La8AuZn2 (#12) / r2SCAN / mean Bader charge (La): 0.66 e / mean Bader charge (Au): -2.04 e / mean Bader charge (Zn): -1.61 e